{"compound": "gas-phase reaction TaMe5 + HF → TaMe4F + CH4", "method": "transition-state theory on r²SCAN-D4//PBE0-D3(BJ)", "remark": "not checked against measurements; the reactants first form a complex; the barrier from the reactants' complex may be much higher", "log10(k′/s⁻¹), with k′ the pseudo-first-order rate constant at 100 Pa co-reactant and 200 °C": 4.1, "log10(k′/s⁻¹), with k′ the pseudo-first-order rate constant at 100 Pa co-reactant and 300 °C": 3.8, "log10(k′/s⁻¹), with k′ the pseudo-first-order rate constant at 100 Pa co-reactant and 400 °C": 3.6}
{"compound": "gas-phase reaction Pt(Me-amd)2 + H2O → Pt(OH)(Me-amd) + HMe-amd", "system": "Me-amd: N,N'-dimethylacetamidinato", "method": "transition-state theory on PBE0-D3(BJ)", "remark": "not checked against measurements; the saddle lies below the separated products; the barrier from the reactants' complex may be much higher", "log10(k′/s⁻¹), with k′ the pseudo-first-order rate constant at 100 Pa co-reactant and 300 °C": -4.1, "log10(k′/s⁻¹), with k′ the pseudo-first-order rate constant at 100 Pa co-reactant and 400 °C": -2.9}